tetragonal CuMg₂AlTe₄ in I4̄2m, no. 121; DFT (r2SCAN); V/N: 30.5 Å3/atom